DFT results

compound & system & theory & remark & RA_doped − RA_clean [fΩ m²] & RA product [fΩ m²] & mean electron reflectivity [%] & G/A (Landauer) [×10¹⁵ S/m²] \\
\hline
C at the Σ3 (112)[1-10] symmetric tilt grain boundary (coherent twin) in bcc W & at interstitial sites, 2.71 atoms nm⁻² of solute & PBEsol + SOC + Landauer transport & the same calculation in r2SCAN missed its lab check on pure metals' clean boundaries; may not be converged & 0.17 & 1.36 & 51.6 & 0.3783 \\
Co at the Σ3 (112)[1-10] symmetric tilt grain boundary in fcc Ir & substituting for Ir, 2.76 solute atoms per nm² & PBEsol + Landauer transport & the same calculation in r2SCAN missed its lab check on pure metals' clean boundaries; the functionals differ widely on the added resistance; what a magnetic solute adds depends strongly on the functional; the functionals differ on the solute's moment; may not be converged & 0.062 & 0.624 & 55.7 & 0.8922 \\
W substituting for Ni at the Σ3 (111)[1-10] symmetric tilt grain boundary in CsCl-type NiAl & number of solute atoms per unit GB area = 7.04 nm⁻² & r2SCAN + Landauer transport & this method missed its lab check on pure metals' clean boundaries; may not be converged & -0.077 & 0.623 & 40.2 & 0.6453 \\
Sc at the (114)[1-10] Σ9 STGB of bcc Mo & replacing Mo, 4.75 solute atoms per nm² & PBEsol + Landauer transport & the same calculation in r2SCAN missed its lab check on pure metals' clean boundaries; may not be converged & 0.13 & 0.969 & 55.1 & 0.5691 \\
Ta substituting for Sc at the Σ5 (310)[001] symmetric tilt grain boundary in L12 Al3Sc & 1.89 solute atoms per nm² & PBEsol + Landauer transport & the same calculation in r2SCAN missed its lab check on pure metals' clean boundaries; may not be converged & 0.040 & 1.80 & 51.1 & 0.2844 \\
Mg at the (11-21)[1-100] symmetric tilt grain boundary in hcp Ru & substituting for Ru, 4.77 solute atoms per nm² & r2SCAN + Landauer transport & this method missed its lab check on pure metals' clean boundaries; the solute changed the boundary's structure; may not be converged & 0.262 & 0.658 & 50.9 & 0.7727 \\
interstitial H at the Σ5 (310)[001] symmetric tilt grain boundary in θ-CuAl2 & number of solute atoms per unit GB area = 1.1 nm⁻² & r2SCAN + Landauer transport & this method missed its lab check on pure metals' clean boundaries; may include another fault beside the boundary; the solute hardly binds there; the solute's site lies off the boundary plane; may not be converged & 0.037 & 0.539 & 33.3 & 0.6178 \\
Co on the Ni site at the (101) twin boundary in MnP-type NiSi & number of solute atoms per unit GB area = 0.99 nm⁻² & LAK + Landauer transport & the same calculation in r2SCAN missed its lab check on pure metals' clean boundaries; a lower structure may exist; the solute hardly binds there; the solute's site lies off the boundary plane; may not be converged & 0.18 & 1.94 & 54.5 & 0.2814 \\
fcc Rh Σ9 (221)[1-10] symmetrical tilt grain boundary containing Ni & replacing Rh, 4.62 solute atoms per nm² & PBEsol + Landauer transport & the same calculation in r2SCAN missed its lab check on pure metals' clean boundaries; what a magnetic solute adds depends strongly on the functional; the functionals differ on the solute's moment; may not be converged; its magnetic state is unsure & 0.057 & 0.465 & 51.0 & 1.098 \\
Ni solute at the Σ = 7 (111) twist boundary in face-centred cubic Cu & replacing Cu, 2.58 solute atoms per nm² & LAK + Landauer transport & the same calculation in r2SCAN missed its lab check on pure metals' clean boundaries; the solute hardly binds there; the solute's site lies off the boundary plane; the solute changed the boundary's structure; may not be converged & 0.054 & 0.158 & 15.0 & 0.9475 \\
Ni substituting for Si at the Σ5 (310)[001] symmetric tilt grain boundary in fluorite CoSi2 & 1.12 solute atoms per nm² & LAK + Landauer transport & the same calculation in r2SCAN missed its lab check on pure metals' clean boundaries; a lower structure may exist; may not be converged & -0.21 & 2.26 & 64.0 & 0.2828 \\
Si at the Σ19 (331)[1-10] symmetric tilt grain boundary in fcc Al & substituting for Al, 1.15 solute atoms per nm² & r2SCAN + Landauer transport & this method missed its lab check on pure metals' clean boundaries; may not be converged & 0.001 & 0.375 & 34.0 & 0.9062 \\